formula  space group  case  functional  remark  result
TaMnCoGa  F-43m  -  r²SCAN  -  V/N 12.8 Å^3/atom
(1 1 0)-oriented Ti2Ni3Si4 surface  Cmce  7.0 Å thick layer  r²SCAN  -  theoretical bandgap 0.00 eV
Cd4ZnSe2Te3  R3m  (11-20) surface, 6.6 Å film  r²SCAN  -  average nearest-neighbor distance 2.627 Å; z_max − z_min of the slab's atomic positions 5.120 Å; min. internuclear distance 2.382 Å
BaAlP2O8  P-3m1  -  r²SCAN  -  elastic constant C33 89.51 GPa; elastic constant C44 40.80 GPa; Poisson's ratio νH in the Hill approximation 0.259; isotropic aggregate VP 6.409 km/s; S-wave velocity of the polycrystalline material 3.653 km/s; θD from elastic constants 507.5 K
Ti3Fe2Pd  P4/mmm  -  GGA-PBEsol  -  elastic constant C33 294.5 GPa; elastic constant C44 66.17 GPa; Poisson's ratio νH in the Hill approximation 0.329; isotropic aggregate VP 6.239 km/s; S-wave velocity of the polycrystalline material 3.148 km/s; θD from elastic constants 442.9 K
Ag14GaGe  Amm2  neutral N_i, supercell of 32 atoms  SCAN+rVV10  -  electronic density of states near the Fermi level (within about 0.4 eV) 0.264 states/eV per atom
Cr3N2  R-3c  (0001) surface, 4.7 Å film  GGA-PBEsol  -  WF 5.61 eV
Ti3InN  R-3m  Se substituting for N, 1 in 7  r²SCAN  doubtful: the moment doesn't fit the electron count, so bands are partly filled on this k-mesh  net spin magnetisation per cell 3.507 Bohr magnetons; max. atomic spin moment ms 0.467 Bohr magnetons
Sn3Si11C2  P3m1  -  PET-MAD-S 1.6 (machine-learned potential)  -  elastic constant C44 40.59 GPa; Poisson's ratio νH in the Hill approximation 0.271; theoretical Vickers hardness (Hv, empirical model) 7.085 GPa
Zn5SSe3Te  R3m  Br_S, sublattice concentration 1/4  r²SCAN  -  theoretical widest band gap in the vicinity of the Fermi level 0.897 eV; theoretical HOMO-LUMO gap 0.000 eV
SnB4O7  Pmn2_1  Al_B (site 1 of 2), sublattice concentration 1/16  HSE  -  theoretical widest band gap in the vicinity of the Fermi level 4.783 eV; theoretical HOMO-LUMO gap 4.783 eV
ordered PtSe1.5Te0.5  P2_1/m  -  r²SCAN+D3(BJ)  -  length of lattice vector a 6.594 Å; b 3.817 Å; lattice parameter c 10.48 Å; theoretical density 9.503 g/cm³; average nearest-neighbor distance 2.542 Å; cell angle beta (conventional cell) 90.15 degrees